Calculated properties

compound & symmetry & system & functional & remark & result & lab value \\
\hline
TiAu4 & I4/m & +2.4% biaxial strain in the (110) plane & DFT (r2SCAN) & without LO-TO splitting & top zone-centre optical mode 197 1/cm & - \\
NaLi2AcP2 & P-3m1 & -1.5% biaxial strain in the (0001) plane & MACE-MPA-0 (machine-learned potential) & - & strain energy 3.193 meV per atom; half-trace of the in-plane stress tensor (compression negative) -1.673 GPa & - \\
RuNiCuGa & F$\bar{4}$3m & - & optB88-vdW & - & lowest optical-branch frequency at the BZ center (negative for an imaginary mode) 177.3 1/cm & - \\
Ag$_2$AuIn & F$\bar{4}$3m & - & DFT (PBEsol) & doubtful & Fermi velocity averaged over the Fermi surface 13.21 10⁵ m/s & - \\
HgPb$_2$I$_4$ & C2/m & - & hybrid DFT (HSE06) & - & calculated E$_{gap}$ 2.86 eV & - \\
Y2ScInN4 & Cmmm & - & hybrid DFT (HSE06) & - & calculated E$_{gap}$ 1.91 eV & - \\
gallium oxide (Ga$_2$O$_3$) & Pbcn & - & r2SCAN+D4 & - & relative permittivity ε$_r$ (electronic contribution, averaged over directions) 4.181; mean long-wavelength refractive index 2.045 & Ga2O3 (C2/m): electronic permittivity = 3.7 (from n squared); Ga2O3 (β, C2/m): refractive index = 1.95 (at 589 nm) \\
SnGe & C2/m & - & DFT (r2SCAN) & metallic, and in good metals electrons carry most of the heat; the lattice part leaves out scattering by electrons, so may be too high & lowest optical-branch frequency at the BZ center (negative for an imaginary mode) 44.98 1/cm; isotropic average of the lattice thermal conductivity tensor at 300 K 20.34 W/(m K); lattice thermal conductivity (κ$_{xx}$ + κ$_{yy}$ + κ$_{zz}$)/3 at 300 K with one isotope per element 21.70 W/(m K) & - \\